Calculated properties

Task: estimate the WC result for SiTi in Cmmm (uniaxial strain ∥ [010]: -1%).
Answer: DOS within ~0.2 eV of E$_{F}$ 0.580 states/eV per atom

Q: What does GGA-PBEsol give for Co$_{5}$CuPt$_{2}$ in P3m1 (+1.5% (0001) biaxial strain) (remark: doubtful)?
A: The E(ε) − E(0) is 7.895 meV/atom.

Q: What does PW91 give for Co4HfZrSi4 in Cmmm (+5.4% shear strain between [010] and [100])?
A: The computed band-gap energy is 0.00 eV.

Task: estimate the GGA-PBE result for Al$_{2}$InP$_{3}$ in P3m1 (uniaxial strain ∥ [1$\bar{1}$00]: -1%) (remark: without LO-TO splitting).
Answer: highest Γ-point phonon frequency 429 cm⁻¹

Q: What does GGA-PBE give for ordered Ga$_{0.75}$Al$_{0.25}$P$_{0.75}$As$_{0.25}$ in Cm (-1.5% (010) biaxial strain) (remark: doubtful)?
A: The average electron effective mass is 0.13 m_0.

Q: What does GGA-PBEsol give for CPb$_{3}$ in P$\bar{4}$m2 (+3% (001) biaxial strain) (remark: doubtful)?
A: The E(ε) − E(0) is 8.894 meV/atom.

Q: What does r²SCAN give for Si7Ge in Cm?
A: The volume per atom is 20.4 Å3/atom.

Q: What does rev-vdW-DF2 give for ZnSiN2 in P-6m2 (at 8 GPa)?
A: The DOS within ~0.2 eV of E$_{F}$ is 0.359 states/eV per atom and the Fermi velocity averaged over the Fermi surface is 3.712 10⁵ m/s.